compound & space group & method & result \\
\hline
PaZnBa2O6 & Fm-3m & r²SCAN & states at Fermi level with spin-orbit coupling 0.37 per eV per atom \\
SnCo5Sc12 & Immm & r²SCAN & plasma frequency 1.60 eV; rms Fermi velocity 1.79 ×10⁵ m/s; resistivity times mean free path 39.6 ×10⁻¹⁶ Ω m²; lowest plasma frequency 1.25 eV; highest plasma frequency 2.02 eV; resistivity times mean free path along best axis 28.1 ×10⁻¹⁶ Ω m² \\